DFT results

1. ZnPbSeTe (space group #160): SevenNet-0 (machine-learned potential) (remark: without LO-TO splitting) highest-frequency Γ mode without LO–TO splitting 165 cm^-1